r²SCAN + spin-orbit coupling + Boltzmann transport with a constant relaxation time gives Ga2 Lu1 Ni1 [Cmcm, #63] (r2SCAN structure, axes a < c < b) (remark: the same calculation in r2SCAN missed its lab check on Hall coefficients for a constant mean free path) an ordinary Hall coefficient for B ∥ a and ωcτ ≪ 1 at 295 K (RH < 0 for electrons) of 1.38 ×10⁻¹⁰ m³/C, an ordinary RH at 295 K (H ∥ b, low-field limit, negative if electron-like) of 5.19 ×10⁻¹⁰ m³/C, an ordinary Hall coefficient R0 in the low-field limit (T = 295 K, H ∥ c, negative for electrons) of 3.77 ×10⁻¹⁰ m³/C and a direction-averaged ordinary low-field Hall coefficient RH at 295 K (negative for electrons) of 3.45 ×10⁻¹⁰ m³/C.